Calculated properties

C2GeSi (space group P-6m2) ((10-10) plane strained biaxially by -2.25%) was studied in rev-vdW-DF2, where its lattice constant c equals 6.777 Å, its ρ_calc equals 3.570 g/cm³, its nearest-neighbor distance averaged over all atoms equals 1.811 Å, its shortest C–neighbor distance in the first coordination shell equals 1.810 Å, its distance from carbon to the furthest atom in its first coordination sphere equals 1.827 Å and its ε_zz (z normal to the (10-10) plane) equals 0.782 %. Within LDA, BCo2 (space group I4/mcm) (remark: doubtful) is found to have a lattice constant c of 4.111 Å. Experimentally, BCo2 (I4/mcm) has a = 5.016, c = 4.22 Å (CuAl2 type, X-ray powder diffraction). K2ZrWO6 (space group P4/mmm) (-2.4% biaxial strain in the (100) plane) was studied in PBEsol, where its lattice constant c equals 7.956 Å, its ρ_calc equals 5.893 g/cm³, its nearest-neighbor distance averaged over all atoms equals 2.097 Å, its shortest O–neighbor distance in the first coordination shell equals 1.846 Å, its distance from oxygen to the furthest atom in its first coordination sphere equals 2.027 Å and its ε_zz (z normal to the (100) plane) equals 0.849 %. Co6Fe2NiSi3 (space group I4/mmm) (-2% axial strain in the [100] direction) was studied in PBEsol, where its lattice constant c equals 16.84 Å, its ρ_calc equals 8.020 g/cm³, its nearest-neighbor distance averaged over all atoms equals 2.364 Å, its shortest Co–neighbor distance in the first coordination shell equals 2.341 Å, its distance from cobalt to the furthest atom in its first coordination sphere equals 2.786 Å and its average Poisson strain equals 0.812 %. Within PBEsol, W3MoO12 (space group P4) (-2.4% biaxial strain in the (100) plane) is found to have a lattice constant c of 7.694 Å, a ρ_calc of 6.708 g/cm³, a nearest-neighbor distance averaged over all atoms of 1.828 Å, a shortest W–neighbor distance in the first coordination shell of 1.759 Å, a distance from tungsten to the furthest atom in its first coordination sphere of 1.909 Å and an ε_zz (z normal to the (100) plane) of 0.763 %. Within PBE, MgO2Zn (space group P3m1) ((10-10) plane strained biaxially by +2%) is found to have a lattice constant c of 5.312 Å, a ρ_calc of 4.033 g/cm³, a nearest-neighbor distance averaged over all atoms of 2.006 Å, a shortest Zn–neighbor distance in the first coordination shell of 2.020 Å, a distance from zinc to the furthest atom in its first coordination sphere of 2.024 Å and an ε_zz (z normal to the (10-10) plane) of -1.939 %. SiO2 (space group P6222) (-0.75% biaxial strain in the (10-10) plane) was studied in PBEsol, where its lattice constant c equals 5.521 Å, its ρ_calc equals 2.422 g/cm³, its nearest-neighbor distance averaged over all atoms equals 1.613 Å, its shortest O–neighbor distance in the first coordination shell equals 1.612 Å, its distance from oxygen to the furthest atom in its first coordination sphere equals 1.615 Å and its ε_zz (z normal to the (10-10) plane) equals 0.775 %. Measurements on unstrained SiO2 (β-quartz, P6222) find a = 5.01, c = 5.446 Å and a density of 2.53 g/cm³. Within PBE, Ni4GeSi3 (space group R3) (-0.75% biaxial strain in the (10-10) plane) is found to have a lattice constant c of 7.955 Å, a ρ_calc of 6.832 g/cm³, a nearest-neighbor distance averaged over all atoms of 2.381 Å, a shortest Ni–neighbor distance in the first coordination shell of 2.357 Å, a distance from nickel to the furthest atom in its first coordination sphere of 2.899 Å and an ε_zz (z normal to the (10-10) plane) of 0.835 %.